an isolated pair of neutral I and Pt atoms, lowest electronic state found, head-on collision, by centre-of-mass energy by scalar-relativistic LDA (remark: not checked against measurements) => distance of closest approach r_0 at E = 300 eV 1.021 Å, distance of closest approach r_0 at E = 1000 eV 0.767 Å, distance of closest approach r_0 at E = 3000 eV 0.565 Å
HfZrO4 (Pc), interstitial O next to interstitial O, polar orthorhombic phase, Hf and Zr in alternate (001) planes, charge +2, on the O site with 2 Hf at 2.04 to 2.13 Å and 1 Zr at 2.17 Å and the O site with 2 Zr at 2.04 to 2.16 Å and 1 Hf at 2.13 Å by r2SCAN (remark: such values missed their lab check, which had only other elements) => defect-induced change in the 3d binding energy of one zirconium atom 2.3 Å from the center of the defect (initial-state model, relative to the perfect crystal) 0.20 eV, defect-induced change in the 3d binding energy of one zirconium atom 3.1 Å from the center of the defect (initial-state model, relative to the perfect crystal) 0.30 eV, defect-induced change in the 3d binding energy of one zirconium atom 3.6 Å from the center of the defect (initial-state model, relative to the perfect crystal) 0.48 eV
gas-phase dissociative ionization e⁻ + AlCl(NHMe) → Al(NHMe) + Cl⁺ + 2 e⁻ by CCSD(T)//ωB97X-D3(BJ) (remark: not checked against measurements) => thermochemical threshold E_th(0 K) 16.21 eV
the gas-phase reaction Co(acac)3 → Co(acac)2 + acac, acac: acetylacetonate by a collision-limit estimate on PBE0-D3(BJ) with Lindemann falloff (remark: not checked against measurements; the products need a change of spin) => decadic logarithm of the maximum rate coefficient in s⁻¹ at 300 °C in 100 Pa of N2 6.8
F-transfer step from adsorbed MoO2F2 to the Mo(321) surface, MoO2F2* → MoO2F* + F* by harmonic transition-state theory on RPBE//rev-vdW-DF2 (remark: it probably has a faster way to split) => log10 of the forward rate constant in s⁻¹ at 200 °C 10.9, log10 of the forward rate constant in s⁻¹ at 300 °C 11.3, log10 of the forward rate constant in s⁻¹ at 400 °C 11.6, log10 of the reverse rate constant in s⁻¹ at 300 °C, per site at unit coverages 2.8, log10 γ at 300 °C, γ = reaction probability per gas-surface collision 0.0
TaHgS2 (R-3m), r2SCAN lattice parameters and atomic positions by r2SCAN (remark: without dispersion, so weakly bound layers or chains may lie too far apart; the lattice has imaginary phonons at 295 K in one or more functionals) => ρλ along the a axis at constant λ 14.1 ×10⁻¹⁶ Ω m², resistivity–mean free path product for transport along c, constant-λ approximation 124 ×10⁻¹⁶ Ω m², ρλ (constant λ, from direction-averaged σ) 20.0 ×10⁻¹⁶ Ω m²
gaseous Ta(NtBu)F⁺, doublet, cation of: (tert-butylimido)fluorotantalum by ωB97X-D3(BJ) => stockholder (Hirshfeld) charge on Ta 1.10 e, Hirshfeld partial charge of the tert-butylimido (NtBu) ligand 0.05 e, stockholder (Hirshfeld) charge on F -0.15 e, unpaired spin population on tantalum from Hirshfeld analysis 1.02, integrated Hirshfeld spin density on the tert-butylimido ligand -0.03, unpaired spin population on fluorine from Hirshfeld analysis 0.01
H-transfer step from adsorbed CHCH(O)CHC to the Ru(0001) surface, CHCH(O)CHC* → CCHCH(C)O* + H* by rev-vdW-DF2 => transition-state C–H bond length for the bond being broken 1.61 Å, ν_imag of the transition state (magnitude, slab frozen) 800 1/cm, Bader charge on the adsorbate in the transition state (net) -1.35 e, zero-point energy contribution to the forward activation barrier -0.13 eV
w-Al0.67Sc0.33N:Lu with Lu at 8.33% of cation sites, zero stress, single Al28Sc16Lu4N48 SQS, lowest-energy unconstrained switching path found, 48 f.u. reversed by r2SCAN+rVV10 (remark: not checked against measurements) => ΔE_sw (switching barrier) 60.6 meV per formula unit
amorphous InGaZnO4, Zn atom (neighbours O at 1.90, 1.90 and 1.92 Å; H at 1.71 Å; nearest metal Ga at 3.12 Å; 1.71 Å from the defect) at interstitial H (charge 0; as H on metal; nearest metals Zn at 1.7 Å, Zn at 2.0 Å, Ga at 2.7 Å, Zn at 2.9 Å and In at 3.2 Å) by LAK on r2SCAN geometries (remark: a learned potential made the glass; this form is never the stable one in HSE06) => s-channel spin population in the atom's projector augmented-wave sphere -0.010 electrons, spin-up minus spin-down p occupancy of the atom's PAW sphere 0.016 electrons, d-orbital spin population in the atom's PAW sphere 0.073 electrons
wurtzite AlN (P63mc), As on N's site, charge +1, spin 1/2, about C3v symmetry, nucleus: As with 4 Al at 2.27 to 2.47 Å, part of the defect and with the most spin by HSE06 (remark: the isotropic part lacks core polarization; in a test radical the isotropic part was over 25% off the all-electron value) => ⁷⁵As isotropic hfcc -7.57 MHz, ⁷⁵As anisotropic HFCC (A∥ − A_iso)/2 205 MHz
rutile SnO2 (P42/mnm), In on Sn's site next to Sb on Sn's site, charge 0, atom: O with 1 Sb at 1.96 Å, 1 Sn at 2.06 Å and 1 In at 2.19 Å, 2.0 Å from the defect by PBEsol ΔSCF on r2SCAN geometries (remark: such values missed their lab check) => O 1s BE shift vs. pristine crystal 0.05 eV